DFT results

Formula  Symmetry  measured  Theory  Result
CoIn$_8$Ga$_7$Sb$_{16}$  I$\bar{4}$2m  -  r2SCAN+rVV10  ρ$_{calc}$ 5.68 g/cm3; ΔE vs. competing phases 61 meV/atom; atomization energy per atom 3.02 eV/atom; total density of states (TDOS) at E$_F$ 0.11 per eV per atom
Bi2MnTe4  R-3m  -  vdW-DF-cx  ρ$_{calc}$ 7.58 g/cm3; ΔE vs. competing phases 35 meV/atom
Mg$_5$TeSe$_4$  I$\bar{4}$  -  r²SCAN  ρ$_{calc}$ 3.41 g/cm3; ΔE vs. competing phases 13 meV/atom; atomization energy per atom 3.47 eV/atom
BaCuScS$_3$  Cmcm  -  r²SCAN  ρ$_{calc}$ 4.43 g/cm3; ΔE vs. competing phases -67 meV/atom; atomization energy per atom 5.03 eV/atom
GdPb$_3$  Pm$\bar{3}$m  -  r²SCAN  ρ$_{calc}$ 11.23 g/cm3; ΔE vs. competing phases 5 meV/atom; atomization energy per atom 3.50 eV/atom; total density of states (TDOS) at E$_F$ 0.70 per eV per atom
Ag8Bi7RuF32  I4/mmm, #139  -  r2SCAN0  ρ$_{calc}$ 7.08 g/cm3; ΔE vs. competing phases 37 meV/atom
chalcopyrite zinc silicon arsenide  -  density = 4.7 g/cm³ (chalcopyrite)  r2SCAN+rVV10  ρ$_{calc}$ 4.76 g/cm3; ΔE vs. competing phases -112 meV/atom; atomization energy per atom 3.42 eV/atom
Ba$_2$Ga$_3$Sn  Fmmm  -  r²SCAN  ρ$_{calc}$ 5.48 g/cm3; ΔE vs. competing phases -6 meV/atom; atomization energy per atom 3.29 eV/atom; total density of states (TDOS) at E$_F$ 0.29 per eV per atom
Ba$_2$Lu$_2$O$_5$  Ima2  -  r²SCAN  ρ$_{calc}$ 7.31 g/cm3; ΔE vs. competing phases 36 meV/atom; atomization energy per atom 6.36 eV/atom
BaSrZrNbO$_6$  F$\bar{4}$3m  -  GGA-PBEsol  ρ$_{calc}$ 6.08 g/cm3; ΔE vs. competing phases 41 meV/atom; total density of states (TDOS) at E$_F$ 0.21 per eV per atom
Na$_2$MnF$_8$  Pnma  -  r2SCAN+rVV10  ρ$_{calc}$ 3.60 g/cm3; ΔE vs. competing phases 230 meV/atom; atomization energy per atom 3.36 eV/atom
Y$_5$Te$_7$  C2/m  -  r2SCAN+rVV10  ρ$_{calc}$ 5.81 g/cm3; ΔE vs. competing phases 34 meV/atom; atomization energy per atom 4.92 eV/atom; total density of states (TDOS) at E$_F$ 0.23 per eV per atom
Li2Ba4Cd3P6  Cmcm  -  r²SCAN  ρ$_{calc}$ 4.77 g/cm3; ΔE vs. competing phases -25 meV/atom; atomization energy per atom 3.29 eV/atom
Sc$_2$Rh$_5$Si  Pbam  -  r²SCAN  ρ$_{calc}$ 9.06 g/cm3; ΔE vs. competing phases -34 meV/atom; atomization energy per atom 5.92 eV/atom; total density of states (TDOS) at E$_F$ 0.51 per eV per atom
BaCuS$_3$  P2$_1$  -  r²SCAN  ρ$_{calc}$ 4.03 g/cm3; ΔE vs. competing phases 52 meV/atom; atomization energy per atom 4.03 eV/atom; total density of states (TDOS) at E$_F$ 0.54 per eV per atom
Mg$_2$Pt$_6$B  P4/mmm  -  r²SCAN  ρ$_{calc}$ 15.33 g/cm3; ΔE vs. competing phases 89 meV/atom; atomization energy per atom 5.47 eV/atom; total density of states (TDOS) at E$_F$ 0.45 per eV per atom
Cd4Te6O13Cl6  P-1  -  r2SCAN+rVV10  ρ$_{calc}$ 5.38 g/cm3; ΔE vs. competing phases -4 meV/atom; atomization energy per atom 3.52 eV/atom
YCuTe$_2$  P3m1  -  r2SCAN+rVV10  ρ$_{calc}$ 6.10 g/cm3; ΔE vs. competing phases 29 meV/atom; atomization energy per atom 4.42 eV/atom
Cd$_5$TeS$_4$  I$\bar{4}$  -  r2SCAN+rVV10  ρ$_{calc}$ 5.09 g/cm3; ΔE vs. competing phases 16 meV/atom; atomization energy per atom 2.86 eV/atom
CdBeSe$_2$  Pna2$_1$  -  r2SCAN+rVV10  ρ$_{calc}$ 5.28 g/cm3; ΔE vs. competing phases 20 meV/atom; atomization energy per atom 3.47 eV/atom
Tm$_4$GaS$_3$  I4/mmm  -  r2SCAN+rVV10  ρ$_{calc}$ 8.41 g/cm3; ΔE vs. competing phases -8 meV/atom; total density of states (TDOS) at E$_F$ 0.21 per eV per atom
Y$_4$Pt$_3$  R$\bar{3}$  -  r²SCAN  ρ$_{calc}$ 9.55 g/cm3; ΔE vs. competing phases 33 meV/atom; atomization energy per atom 5.96 eV/atom; total density of states (TDOS) at E$_F$ 0.61 per eV per atom
Li$_2$BaBi$_2$  I4/mmm  -  r2SCAN+rVV10  ρ$_{calc}$ 6.60 g/cm3; ΔE vs. competing phases 17 meV/atom; atomization energy per atom 2.93 eV/atom; total density of states (TDOS) at E$_F$ 0.14 per eV per atom
ZnAlPS  R3m  -  r²SCAN  ρ$_{calc}$ 3.22 g/cm3; ΔE vs. competing phases -8 meV/atom; atomization energy per atom 3.72 eV/atom
NaTa$_3$O$_8$  Ibam  -  r²SCAN  ρ$_{calc}$ 8.70 g/cm3; ΔE vs. competing phases 8 meV/atom; atomization energy per atom 6.99 eV/atom
tetragonal strontium stannate  -  SrSnO3 (orthorhombic, Pnma): density = 6.56 g/cm³ (powder, X-ray density)  r²SCAN  ρ$_{calc}$ 6.38 g/cm3; ΔE vs. competing phases 7 meV/atom; atomization energy per atom 5.19 eV/atom
Al2GeO5  Cmcm  -  r²SCAN  ρ$_{calc}$ 4.35 g/cm3; ΔE vs. competing phases 58 meV/atom; atomization energy per atom 5.86 eV/atom
CrTiTaO6  P42nm  -  r²SCAN  ρ$_{calc}$ 6.50 g/cm3; ΔE vs. competing phases 1 meV/atom; atomization energy per atom 6.68 eV/atom
ZrNiAs  Pnma  -  r²SCAN  ρ$_{calc}$ 8.13 g/cm3; ΔE vs. competing phases 2 meV/atom; atomization energy per atom 5.36 eV/atom; total density of states (TDOS) at E$_F$ 0.45 per eV per atom
Na$_2$Au$_4$Zn$_3$  Cmcm  -  r²SCAN  ρ$_{calc}$ 10.52 g/cm3; ΔE vs. competing phases 63 meV/atom; atomization energy per atom 2.51 eV/atom; total density of states (TDOS) at E$_F$ 0.32 per eV per atom
Bi$_7$GeRu$_{16}$O$_{48}$  P$\bar{3}$1m  -  r²SCAN  ρ$_{calc}$ 7.36 g/cm3; atomization energy per atom 4.72 eV/atom; total density of states (TDOS) at E$_F$ 0.201 per eV per atom
HfFe$_4$Al$_8$  I4/mmm  -  r²SCAN  ρ$_{calc}$ 5.64 g/cm3; ΔE vs. competing phases -38 meV/atom; atomization energy per atom 4.49 eV/atom; total density of states (TDOS) at E$_F$ 0.41 per eV per atom